First-principles data

Compound & Symmetry & Method & Refractive index at 589 nm (E ⊥ c) & n (E ∥ c, λ = 589 nm) \\
\hline
trigonal Cs₂NaIrH₆ & P-3m1 & r²SCAN shifted to the HSE06 gap+SOC & 1.79 & 1.77 \\